Simulation summary

- antiferroelectric lead(II) zirconate, Cr-on-Zr substitution (Cr_Zr): r2SCAN meta-GGA distance from the Cr atom to its nearest neighbour, O (charge -4) 1.96 Å, displacement of the Cr atom from the lattice site (charge -4) 0.84 Å
- cubic Zn₄SeS₃ (P-43m, No. 215), Ta-on-Zn substitution (Ta_Zn), alloy with an ordered atomic arrangement: r2SCAN with HSE06 band edges (remark: spin-orbit coupling matters here, and is left out; less sure for a partly filled d or f shell; an unsure finite-size correction; the host's gap may be too narrow) transition level above valence band (+3/+2) 0.69 eV, transition level below conduction band (+3/+2) 2.34 eV
- hexagonal molybdenum(IV) telluride, Ge-on-Mo substitution (Ge_Mo): HSE06 hybrid DFT (remark: not converged with the cell's size) zero phonon line (hole capture at charge -1) 0.63 eV, relaxation energy (hole capture at charge -1) 0.10 eV, mean phonon energy (hole capture at charge -1) 13 meV, lower bound on the Huang Rhys factor (hole capture at charge -1) 7.5, classical barrier to nonradiative capture (hole capture at charge -1) 0.74 eV, emission peak if radiative (hole capture at charge -1) 0.54 eV
- ZnF₂(110) facet, reaction Zn(acnac)* + F* + Hacnac(g) → Zn(acnac)2* + HF(g) (acnac = 4-iminopent-2-en-2-olate) at a top Zn atom (originally bonded to 5 F), 1.65 nm² surface cell: HSE06-D3(BJ)//r2SCAN+rVV10 (remark: not checked against measurements; a state may be metastable) reaction energy of the ligand's uptake 0.67 eV
- cubic diamond (carbon), substitutional B neighboring a lattice vacancy (B_C–V_C), total magnetic moment 1 μB for q = 0 and 2 μB for q = -1: HISS (remark: this method missed its lab check) transition level above valence band (0/-1) 2.14 eV, transition level below conduction band (0/-1) 3.87 eV
- β-gallium sesquioxide, C-on-O substitution neighboring the O vacancy (C_O–V_O), first O site 3-coordinate by Ga, mean 1.91 Å, second O site 4-coordinate by Ga, mean 2.01 Å, spin-only moments 0 μB (charge 0) and 1 μB (charge -1): HSE06 hybrid DFT (remark: one charge is never the lowest (negative U); from an extrapolated curve; such values missed their lab check) relaxation energy (charge -1, from the geometry of charge 0) 2.88 eV
- the first intermediate in the aqueous cleavage of the Si-Si bond of Si(SiH3)2(OH)-SiH3 (a cluster model of silicon) by NH3, 3 further explicit waters, etchant at 1 mol/L, associative path; at this point: adduct: B3LYP-D4/C-PCM Si-Si distance (bond to the leaving group) 2.445 Å, Si-N distance (new bond) 2.238 Å, angle between the new bond and the bond to the leaving group 177 degrees
- cubic tantalum(III) nitride (Fm-3m, No. 225): RPBE on rescaled r2SCAN geometries (remark: not checked against measurements) bulk ballistic conductance per area at 300 K (along [011]) 1.62 ×10¹⁵ S/m²
- gas-phase ligand exchange Ti(N(CH3)2)2Cl2 + Zn(C2H5)2 → Ti(N(CH3)2)2(C2H5)Cl + Zn(C2H5)Cl: r2SCAN-D4//ωB97X-D3(BJ) (remark: not checked against measurements) reaction enthalpy at 298 K 32.4 kJ/mol
- gas-phase protolysis Ir(MeCp)(chd) + HBr → Ir(chd)Br + MeCpH, MeCpH: 1-methylcyclopentadiene, chd: 1,3-cyclohexadiene: transition-state theory with Eckart tunneling on ωB97M-V//ωB97X-D3(BJ) (remark: this method missed its lab check on rates) log10 of the rate constant in cm³ molecule⁻¹ s⁻¹ (100 °C, high-pressure limit) -27.5, log10 of the rate constant in cm³ molecule⁻¹ s⁻¹ (200 °C, high-pressure limit) -24.6, log10 of the rate constant in cm³ molecule⁻¹ s⁻¹ (300 °C, high-pressure limit) -22.7, log10 of the rate constant in cm³ molecule⁻¹ s⁻¹ (400 °C, high-pressure limit) -21.4
- SrZrO₃ perovskite (2 Ta_Zr + 1 Sr vacancy per 8 f.u.), stress-free P1 cell, most stable ordering found, pseudocubic frame with a ≤ b ≤ c: DFT-LDA (remark: the same calculation in r2SCAN+rVV10 missed its lab check; the cell is polar, so this may be a frozen ferroelectric's response) soft-mode frequency along a 212 cm-1, soft-mode frequency along b 218 cm-1, soft-mode frequency along c 213 cm-1, soft-mode share of the ionic permittivity along a 0.24, soft-mode share of the ionic permittivity along b 0.12, soft-mode share of the ionic permittivity along c 0.13
- gas-phase oxidative addition of SiH₄ to Cu(acac) to form CuH(SiH₃)(acac), acac: acetylacetonate: ωB97X-D3(BJ) Hirshfeld charge on the Cu in the first reactant 0.41 e, Si-H distance (reacting bond in the second reactant) 1.48 Å, Si-H Mayer bond order (reacting bond in the second reactant) 0.96, Hirshfeld charge on the Si in the second reactant 0.29 e
- I adatom on the Ir(111) surface with an initial I areal density of 5.8 nm⁻², surface cell area 1.03 nm²: rev-vdW-DF2 shortest bond from adsorbate I to surface Ir 2.67 Å
- gaseous Rh(O2CH)3, name: tris(formato)rhodium: G0W0@ωB97X-D3(BJ)//ωB97X-D3(BJ) (remark: not checked against measurements) binding energy of occupied level 1 (counted from the highest, with levels of like energy grouped) 10.1 eV, binding energy of occupied level 2 (counted from the highest, with levels of like energy grouped) 10.5 eV, binding energy of occupied level 3 (counted from the highest, with levels of like energy grouped) 11.6 eV, binding energy of occupied level 4 (counted from the highest, with levels of like energy grouped) 12.0 eV, binding energy of occupied level 5 (counted from the highest, with levels of like energy grouped) 12.7 eV, binding energy of occupied level 6 (counted from the highest, with levels of like energy grouped) 13.4 eV
- HfF4(-111), ligand transfer F* + SiCl2(CH3)2 → Cl* + SiFCl(CH3)2, which hands Cl to a top Hf atom (originally bonded to 6 F), 1.78 nm² cell: r2SCAN+rVV10 Cl-Hf distance at the transition state (a bond that the reaction forms) 2.54 Å, Si-F distance at the transition state (a bond that the reaction forms) 1.93 Å, Si-Cl distance at the transition state (a bond that the reaction breaks) 2.36 Å, F-Hf distance at the transition state (a bond that the reaction breaks) 2.04 Å, lower bound on the transition state's imaginary frequency 85 cm-1
- amorphous InZnO_x (In/Zn = 2/1), In atom (bonded to 5 O; to 6 O without the defect; 2.36 Å from the defect) at an O vacancy with one H 3.1 Å away (charge -1; as H on metal; the missing O was bonded to 3 In; the metals nearest to the vacant site are In at 1.5 Å, In at 2.1 Å, In at 2.4 Å, Zn at 2.4 Å and In at 3.6 Å): LAK on r2SCAN geometries (remark: such values missed their lab check, which had only other elements; a learned potential made the glass; it may ionize in a larger cell; metals trap two of the electrons, and in HSE06 such forms are almost never as stable as charge +1; includes a lasting rearrangement of the glass) quadrupole coupling C_Q of ¹¹⁵In -371 MHz
- first intermediate on the reaction path for Sn–O cleavage by HF₂⁻(aq) in SnO₂ modeled as the SnF₃-OSn(OH)₃ cluster, 3 further explicit waters, etchant at 1 mol/L, a path on which the metal first binds the new group; at this point: with the bond whole and a new group other than water on the metal: ωB97M-V/SMD//B3LYP-D4 Sn-O Wiberg bond order (bond to the leaving group) 0.40, intrinsic atomic orbital charge on the central Sn 2.10 e, intrinsic atomic orbital charge on the leaving O -0.85 e
- reaction Al(dmap)(CH3)* → Al(CH3)* + dmap* on Al/Cu-terminated θ-CuAl2(101), dmap: 1-dimethylamino-2-propoxide: rev-vdW-DF2 (remark: this method missed its lab check) activation barrier from the adsorbed reactant 1.40 eV
- thermal ALD of W on W(110) from WH2Cp2, then NH3, then H2, doses: 10 Pa for 2 s then 100 Pa for 10 s then 100 Pa for 10 s, with 5 s purges: a mean-field microkinetic model on r2SCAN+rVV10//rev-vdW-DF2 (worse than guessing on published processes) (remark: this model missed its lab check; the precursor already loosens a ligand as it lands; the model has no sink for the precursor's carbon, so any that stays limits growth; saturation is unsure, as dense layers rebuild the surface; no growth of W, with solid C favoured; that may be false, as this functional puts deposition too far uphill) net W growth per cycle (100 °C) 0.00 atoms/nm², net W growth per cycle (200 °C) 0.00 atoms/nm²
- V_O–2H complex near the interface of m-HfO₂(001) on a-SiO₂, defect depth 0.2 Å from interface 1, host m-HfO₂: TASK (remark: one site in one model; shallow levels aren't counted; the passivant doesn't stay bonded at the defect; the defect moves or rebonds away from this site; a nearby site is lower; a lower state of another sort isn't counted; includes a wider rearrangement of the stack) stable charge with the Fermi level at the VBM of monoclinic HfO2 4 e, stable charge with the Fermi level at the CBM of monoclinic HfO2 -2 e
- first-order saddle point on the gas-phase ligand-exchange pathway from Co(CH₂CHCH₂)(CO)₃ + SiCl₄ to CoCl(CO)₃ + SiCl₃CH₂CHCH₂, on the triplet potential energy surface, elementary step 1 of 2: ωB97X-D3(BJ) Co-C distance (bond that the reaction breaks) 2.10 Å, Co-C Mayer bond order (bond that the reaction breaks) 0.80, Si-Cl distance (bond that the reaction breaks) 2.06 Å, Si-Cl Mayer bond order (bond that the reaction breaks) 1.09, Co-Cl distance (bond that the reaction forms) 2.92 Å, Co-Cl Mayer bond order (bond that the reaction forms) 0.14
- single H trapped at an O vacancy in amorphous In–Ga–O with an In:Ga cation ratio of 1:5: r2SCAN meta-GGA (remark: a learned potential made the glass; not checked against measurements) standard deviation over sites of the reaction energy per H of filling the vacancy from H2 gas (charge +2 when empty and +1 when filled, Fermi level at the conduction band minimum) 0.65 eV
- (100) silicon with a 2×1 dimer reconstruction and every dimer atom singly Cl-terminated, etch step Cl(g) → Cl (on the site's own Si), with the surface's Ge-Si parted (the first reaction of Cl• near the Si-Si back bond of (*Ge)(*Si)SiCl2; once the site has reacted with 1 Cl2; Ge in place of one of the site's Si neighbours), 1.18 nm² surface cell: RPBE//r2SCAN+rVV10 (remark: r2SCAN+rVV10 missed its lab check on barriers; another bond may react more easily; includes the strain of a crowded layer; semilocal DFT tends to lower or remove radicals' barriers) activation barrier (from the adsorbed state) 0.33 eV, reverse barrier 1.97 eV
- monoclinic HfO₂(001) sandwiched between Ti₃AlC(001) electrodes, Al atom (bonded to 1 O at 1.92 Å, 1 C at 2.05 Å and 4 Ti at 2.76 to 3.00 Å; bonded to the added C; in the electrode's outer plane) at interstitial C (0.5 Å outside the electrode's outer plane) in a stack: LAK ΔSCF on r2SCAN geometries (remark: atoms' shifts narrowly missed their lab check; one small model of the interface; the stack's own moments are left out; the frozen core made Al's shifts 12% off in test molecules) core-level Al 2p binding-energy shift (relative to the same atom without the defect) 0.28 eV
- bare Rh(111) surface, O atom (in C3NiO3; bonded to C; O-C 1.14 Å) of the adsorbed product of the step Ni(CO)4 → Ni(CO)3* + CO*, coverage = 1.01/nm2: r2SCAN+rVV10 (remark: the product may have lower forms) height above the adsorbate-free surface's top heavy atom 4.9 Å
- MoI₂* + H* → MoI* + HI* step on the (110) facet of tetragonal-phase MoSi₂ with Mo/Si termination: r2SCAN+rVV10//rev-vdW-DF2 (remark: this method puts whole depositions too far uphill) reaction energy (each species adsorbed separately) 1.97 eV
- amorphous InZnO_x (In/Zn = 1/3), In atom (neighbours O at 2.08, 2.13, 2.18 and 2.29 Å; H at 1.81 Å; nearest metal In at 3.09 Å; 1.81 Å from the defect) at an O vacancy holding one H (charge +1; as H on metal; the missing O was bonded to 3 In and 1 Zn; nearest metals In at 2.0 Å, In at 2.3 Å, Zn at 2.6 Å, In at 2.7 Å and In at 3.6 Å): LAK ΔSCF on r2SCAN geometries (remark: not checked against measurements; a learned potential made the glass; without the cell's charged background, about 0.2 eV higher per unit of positive charge) core-level In 3d binding-energy shift (relative to its element's mean in the defect-free film) 0.18 eV
- ZnSe (F-43m) with Li on 1.56% of the Zn sites (3.4×10²⁰ cm⁻³), periodic array of neutral dopants, at the undoped r2SCAN lattice: r2SCAN meta-GGA (remark: not checked against measurements) mean linear lattice strain if the cell were freed -0.015 %, linear lattice strain per dopant density -0.43 Å³, calculated change in the band gap from the dopants' lattice strain alone 0.002 eV
- 0.5 ML O(3-fold hollow)/Mo(110)-(2×1), surface O atom (bonded to 3 Mo, and to W of the adsorbate; 0.2 Å above the adsorbate-free surface's top heavy atom) beside intact adsorbed WCl5, coverage = 0.89/nm2: RPBE ΔSCF on r2SCAN+rVV10 geometries (remark: its lab check passed, but had no case like this; partly dissociated, with a bond stretched by over 18%; at best metastable, as a reacted form is lower; may include a change of magnetic state) core-level O 1s binding energy (from the Fermi level, calibrated to one measured line) 531.07 eV
- Mn-doped ZnO (P63mc, 1.39% of Zn sites substituted, 5.9×10²⁰ cm⁻³), neutral dopants on a regular lattice, r2SCAN cell of the dopant-free crystal, SOC off: LAK on r2SCAN geometries (remark: not checked against measurements) magnetic moment per dopant 5 μB, magnetic moment on Mn 4.43 μB, magnetic moment on Mn's neighbors 0.23 μB
- tetragonal Ru₂Al₃ (I4/mmm, No. 139), Au-on-Al substitution (Au_Al), lowest-energy inequivalent site, rich limits bounded by the elemental phases or spontaneous vacancy formation, competing compounds not considered: PBEsol on r2SCAN geometries (remark: not checked against measurements) solution energy (Ru-rich, Au from bulk Au) 0.89 eV, solution energy (Al-rich, Au from bulk Au) 2.01 eV
- surface reaction RuOF₄(ads) + Al(ads) → RuOF₃(ads) + AlF(ads) on Ru(0001) bearing 13.8 preadsorbed Al per nm², surface cell area 1.02 nm²: optB88-vdW//rev-vdW-DF2 (remark: the same calculation in rev-vdW-DF2 missed its lab check on clean surfaces' barriers; an adsorbed state may be short-lived; it may split as it lands; the surface itself rearranges; the barrier may be too high, as the path starts above the reactants' lowest state; the barrier may be too low, as DFT didn't follow the whole path) activation barrier from the separately adsorbed reactants 1.22 eV